Computed values

The Ti_{Zr} defect (9-fold site) in Zr3Ga5 [Cmcm, no. 63] (on 1 of 12 sublattice sites) was studied in hybrid DFT (HSE06), where its substitution energy equals 0.57 eV.

Within DFT (r2SCAN), Cu substituting for Ir in BaIr2 [P4332] (1 in 16) is found to have a substitution energy of 1.30 eV.